At the r²SCAN+rVV10 level, a neutral native Nb interstitial (Nbᵢ) in NbWTe₄ (P-6m2) (24-atom cell, μi = μi(pure element)) (remark: doubtful: it includes the strain energy of another functional's geometry) shows an E_form of 1.2 eV. According to SCAN, a neutral Cu interstitial in SnSi3CGe3 (R3m) (32-atom cell, from the pure elements) (remark: doubtful: it includes the strain energy of another functional's geometry) has an E_form of 0.5 eV. At the DFT-LDA level, a neutral vacant Ti site (Va_Ti) in TiZrN₂ (P4/mmm) (32-atom cell, μi = μi(pure element)) (remark: doubtful: it includes the strain energy of another functional's geometry) shows an E_form of 3.5 eV. At the DFT (PBE) level, a neutral Te-on-Mo antisite in MoSTe (P-3m1) (under +3% of biaxial strain in the (0001) plane (on the ordered crystal's own axes), 24-atom cell, from the pure elements) (remark: doubtful: it includes the strain energy of another functional's geometry) shows an E_form of 4.1 eV. According to DFT (PBE), a neutral vacant C site (Va_C) (site 1 of 8) in SiC₄ (R3m) (silicon-rich, 40 atoms/cell) (remark: doubtful) has an E_form of 4.1 eV. According to PBE+D3(BJ), a neutral W vacancy (site 2 of 4) in W4Se7Te (P3m1) (36-atom cell, from the pure elements) has an E_form of 5.0 eV. At the r2SCAN meta-GGA level, a neutral vacant Cu site (Va_Cu) in TiNbCuAl₅ (P4/mmm) (32-atom cell, μi = μi(pure element)) shows an E_form of 1.2 eV. At the PET-MAD-S 1.6 (machine-learned potential) level, a neutral N vacancy in Zr3CN2 (P-3m1) (24-atom cell, from the pure elements) shows an E_form of 3.3 eV. According to r2SCAN meta-GGA, a neutral native Sr interstitial (Srᵢ) in BaSrHf₂O₆ (Cmmm) (30-atom cell, μi = μi(pure element)) (remark: doubtful) has an E_form of 6.8 eV. According to PET-OMat-S (machine-learned potential), a neutral In antisite on the As site (In_As) in cubic InAs (F-43m) (indium-rich, 32 atoms/cell) has an E_form of 1.4 eV. At the DFT (PBE) level, a neutral Mo vacancy (site 1 of 2) in MoN (P63/mmc) (32-atom cell, N-rich) shows an E_form of 0.2 eV. At the r²SCAN+SOC level, a neutral W-on-Mo antisite in WMo2TaN4 (P-6m2) (32-atom cell, from the pure elements) (remark: doubtful: it includes the strain energy of another functional's geometry) shows an E_form of 0.6 eV. At the DFT (PBE) level, a neutral vacant Al site (Va_Al) in Mg₂GaAl₃O₈ (R-3m) (28-atom cell, μi = μi(pure element)) (remark: doubtful: it includes the strain energy of another functional's geometry) shows an E_form of 11.6 eV. According to DFT (PBEsol), a neutral vacant vanadium site (Va_V) in VNbC₂ (P-6m2) (36-atom cell, μi = μi(pure element)) has an E_form of 4.6 eV. According to PET-OMAD-S (machine-learned potential), a neutral Si antisite on the Ge site (Si_Ge) (site 1 of 3) in W₄Ge₃Si₅ (Cm) (36-atom cell, μi = μi(pure element)) has an E_form of -0.7 eV. According to PET-OMAD-S+D3(BJ) (machine-learned potential), a neutral native Al interstitial (Alᵢ) in Al₄P₃Sb (Cm) (32-atom cell, μi = μi(pure element)) has an E_form of 2.0 eV. According to DFT (PBEsol), a neutral vacant Bi site (Va_Bi) in Ge₂BiSbTe₅ (Cm) (36-atom cell, μi = μi(pure element)) has an E_form of 1.3 eV. According to DFT (PBEsol), a neutral Rh antisite on the Te site (Rh_Te) in NiAs-type RhTe (rhodium-rich, 32 atoms/cell) has an E_form of 1.1 eV. According to PET-OMat-S (machine-learned potential), a neutral H interstitial in InCu7O4 (P2/m) (24-atom cell, from the pure elements) has an E_form of 0.4 eV. At the PET-OMAD-S (machine-learned potential) level, a neutral Cu interstitial (Cuᵢ) in In₃GaO₆ (R3) (40-atom cell, μi = μi(pure element)) shows an E_form of 2.8 eV. According to DFT-LDA, a neutral vacant Nb site (Va_Nb) in trigonal LiNbO₃ (40-atom cell, μi = μi(pure element)) (remark: doubtful: it includes the strain energy of another functional's geometry) has an E_form of 18.0 eV. According to rev-vdW-DF2, a neutral vacant Mo site (Va_Mo) (site 1 of 2) in WMo₃N₄ (P-6m2) (32-atom cell, μi = μi(pure element)) (remark: doubtful: it includes the strain energy of another functional's geometry) has an E_form of 1.3 eV. According to PBE+D3, a neutral Mg antisite on the Te site (Mg_Te) (next to 3 Mg and 1 Zn) in MgZn₅Se₃Te₃ (P3m1) (36-atom cell, μi = μi(pure element)) (remark: doubtful: it includes the strain energy of another functional's geometry) has an E_form of 3.8 eV. At the PET-OMAD-S (machine-learned potential) level, a neutral Se vacancy in a sheet of NbSe2 (36-atom cell, Nb-rich) shows an E_form of 1.2 eV. At the r2SCAN meta-GGA level, a neutral Si-on-Pd antisite (site 1 of 2) in Pt3PdSi2 (Amm2) (36-atom cell, from the pure elements) (remark: doubtful: it includes the strain energy of another functional's geometry) shows an E_form of 2.6 eV. At the r2SCAN meta-GGA level, a neutral vacant Mo site (Va_Mo) in MoWTe₄ (P-1) (24-atom cell, μi = μi(pure element)) (remark: doubtful: it includes the strain energy of another functional's geometry) shows an E_form of 3.3 eV. At the DFT (PBE) level, a neutral B vacancy in B4SbP3 (P-43m) (32-atom cell, from the pure elements) shows an E_form of 1.6 eV. According to optB88-vdW, a neutral vacant Li site (Va_Li) in wurtzite LiBr (lithium-rich, 36 atoms/cell) (remark: doubtful: it includes the strain energy of another functional's geometry) has an E_form of 4.5 eV. At the PET-OMAD-S+D3(BJ) (machine-learned potential) level, a neutral native Te interstitial (Teᵢ) in Mo₂SSe₂Te (P3m1) (24-atom cell, μi = μi(pure element)) shows an E_form of 4.0 eV. According to DFT (PBE), a neutral Al antisite on the P site (Al_P) (site 2 of 3) in Al₄P₃As (R3m) (32-atom cell, μi = μi(pure element)) (remark: doubtful) has an E_form of 4.0 eV. According to PET-OMAD-S (machine-learned potential), a neutral vacant O site (Va_O) in cuprite-type Ag₂O (silver-rich, 48 atoms/cell) has an E_form of 0.4 eV. At the SevenNet-0 (machine-learned potential) level, a neutral vacant Ga site (Va_Ga) in zinc blende GaN (nitrogen-rich, 32 atoms/cell) shows an E_form of 6.3 eV.